{"formula": "Ag3CuF8", "sg": "No. 166", "case": "neutral copper-on-silver antisite (Cu_Ag), 24-atom cell", "xc": "DFT (r2SCAN)", "mean outward shift of the defect site's first shell of neighbours [Å]": -0.272, "largest shift of a host atom [Å]": 0.344}
{"formula": "paraelectric BaAl2O4", "case": "zirconium on the aluminum site (Zr_Al), 1 in 12", "xc": "AM05", "remark": "doubtful: it includes the strain energy of another functional's geometry", "substitution energy [eV]": 1.6}
{"formula": "YIrO4", "sg": "No. 14", "case": "(001) facet, 3.6 Å film", "xc": "DFT (r2SCAN)", "surface energy [J/m²]": 1.2}
{"formula": "1T-NbS2", "case": "silicon on the sulfur site (Si_S), 5.56% Si", "xc": "rVV10", "density of states within about 0.4 eV of the Fermi level [states/eV per atom]": 0.531}
{"formula": "YPt2Cu2", "sg": "No. 139", "case": "(100) facet, 3.7 Å film", "xc": "r2SCAN+SOC", "calculated band gap [eV]": 0.0}
{"formula": "Cd2ZnSe3", "sg": "No. 44", "case": "(010) facet, 18.9 Å film", "xc": "Stillinger-Weber (force field)", "surface energy [J/m²]": 0.8}
{"formula": "Li2HgSiSe4", "sg": "No. 31", "xc": "hybrid DFT (HSE06)", "calculated band gap [eV]": 2.5}
{"formula": "MgZn6S7", "sg": "R3m", "case": "N substituting for S (site 7 of 7), 1 in 21", "xc": "DFT (r2SCAN)", "remark": "doubtful: the moment doesn't fit the electron count, so bands are partly filled on this k-mesh", "net spin moment of the cell [μB]": 0.590, "largest spin moment on one atom [μB]": 0.202}
{"formula": "KYO2", "sg": "No. 194", "case": "neutral potassium vacancy (V_K), 32-atom cell", "xc": "DFT-LDA", "net spin moment of the cell [μB]": 0.998, "largest spin moment on one atom [μB]": 0.080}
{"formula": "Sn8Ge3Si5", "sg": "Pm", "case": "Pb substituting for Sn (site 7 of 8), 1 in 16", "xc": "DFT (r2SCAN)", "substitution energy [eV]": 0.4}
{"formula": "AuAgS4", "sg": "No. 13", "xc": "hybrid DFT (HSE06)", "formation energy [eV per atom]": 0.0}
{"formula": "K3YV2O8", "sg": "P-3m1", "case": "Cl substituting for O (2-fold site), 12.5% Cl", "xc": "DFT (PBEsol)", "net spin moment of the cell [μB]": 1, "largest spin moment on one atom [μB]": 0.834}
{"formula": "Zn3STe2", "sg": "Imm2", "xc": "hybrid DFT (HSE06)", "lattice constant a [Å]": 4.181, "lattice constant b [Å]": 12.54, "lattice constant c [Å]": 5.880, "density [g/cm³]": 5.205, "mean distance to the nearest neighbour [Å]": 2.460, "shortest distance between two atoms [Å]": 2.353}
{"formula": "BaAgVTe3", "sg": "No. 11", "case": "(010) facet, 8.5 Å film", "xc": "MS1", "ionization potential [eV]": 4.4}
{"formula": "RuIrNi2Al4", "sg": "No. 166", "case": "(11-20) facet, 4.1 Å film", "xc": "DFT (r2SCAN)", "density of states within about 0.2 eV of the Fermi level [states/eV per atom]": 0.575}
{"formula": "Ti8In", "sg": "I4/mmm", "xc": "hybrid DFT (HSE06)", "density of states within about 0.2 eV of the Fermi level [states/eV per atom]": 0.561}
{"formula": "CaAg2GeS4", "sg": "No. 23", "case": "(100) facet, 16.9 Å film", "xc": "MACE-MPA-0+D3(BJ) (machine-learned potential)", "surface energy [J/m²]": 0.4}
{"formula": "ordered Si0.5Ge0.25Sn0.25", "sg": "No. 40", "case": "phosphorus on the germanium site (P_Ge), 1 in 8", "xc": "r2SCAN+D3(BJ)", "substitution energy [eV]": 0.4}
{"formula": "AuAsO4", "sg": "No. 82", "case": "neutral interstitial oxygen (O_i), 48-atom cell", "xc": "DFT (r2SCAN)", "largest shift of a host atom [Å]": 0.828}
{"formula": "Ca2Pd6Sb", "sg": "C2/m", "case": "Au substituting for Pd (10-fold site), 1 in 24", "xc": "DFT (r2SCAN)", "density of states within about 0.4 eV of the Fermi level [states/eV per atom]": 0.453}
{"formula": "Y6AsPSb4", "sg": "No. 65", "xc": "DFT (r2SCAN)", "mean distance from As to its 6 nearest neighbours [Å]": 2.988}
{"formula": "Y5NiAu4", "sg": "P4/mmm", "case": "(101) surface, 3.4 Å film", "xc": "DFT (r2SCAN)", "work function [eV]": 3.5}
{"formula": "BeZn8Te9", "sg": "No. 8", "case": "middle pair", "xc": "DFT (PBEsol)", "calculated widest gap near the Fermi level [eV]": 1.492, "calculated gap between filled and empty levels [eV]": 1.492}
{"formula": "Au2Ga5", "sg": "No. 15", "case": "(001) facet, 12.3 Å film", "xc": "BEEF-vdW", "remark": "doubtful: it includes the strain energy of another functional's geometry", "surface energy [J/m²]": 0.4}
{"formula": "rock-salt BaO", "sg": "Fm-3m", "case": "As substituting for O, 1 in 16", "xc": "DFT (r2SCAN)", "lattice constant a [Å]": 5.627, "mean distance from the doped site to its 6 nearest neighbours [Å]": 3.047, "change in volume per atom [%]": 4.549}
{"formula": "HfTiMnRh", "sg": "No. 99", "case": "(110) facet, 10.9 Å film", "xc": "DFT (PBEsol)", "density of states within about 0.2 eV of the Fermi level [states/eV per atom]": 0.780, "spin polarisation near the Fermi level [%]": -45.92, "largest spin moment on one atom [μB]": 1.885}
{"formula": "In2HfSe3", "sg": "No. 11", "case": "neutral interstitial hafnium (Hf_i), 48-atom cell, from the pure elements", "xc": "PET-OMat-S (machine-learned potential)", "remark": "doubtful: it includes the strain energy of another functional's geometry", "formation energy [eV]": 1.3}
{"formula": "MgZrAg", "sg": "No. 129", "xc": "rMS-RPBEl", "calculated band gap [eV]": 0.0}
{"formula": "Au2AgAl", "sg": "No. 123", "case": "(110) facet, 6.6 Å film", "xc": "SOGGA", "work function [eV]": 4.6}
{"formula": "stannite-type Cu2HgGeS4", "xc": "r2SCAN+SOC", "remark": "doubtful: it includes the strain energy of another functional's geometry", "formation energy [eV per atom]": -0.4}
{"formula": "Ti2TaSiGe5", "sg": "No. 5", "xc": "DFT (r2SCAN)", "density of states within about 0.4 eV of the Fermi level [states/eV per atom]": 0.318, "shear modulus (Hill average) [GPa]": 116.0, "Young's modulus (Hill average) [GPa]": 274.0, "energy of mixing from Ti2TaGe6 and Ti2TaSi6 in the C222 structure [meV/atom]": 8.293, "Poisson's ratio (Hill average)": 0.181, "longitudinal speed of sound in a polycrystal [km/s]": 6.126}
{"formula": "In3Ga3Al2P8", "sg": "No. 81", "case": "neutral phosphorus-on-gallium antisite (P_Ga) (site 2 of 2), 32-atom cell, from the pure elements", "xc": "DFT (r2SCAN)", "formation energy [eV]": 3.0}